DFT results

Formula	Symmetry	Theory	Density of states within about 0.2 eV of the Fermi energy [states/eV per atom]
Ta3 W5	P4/mmm	r²SCAN+SOC	0.446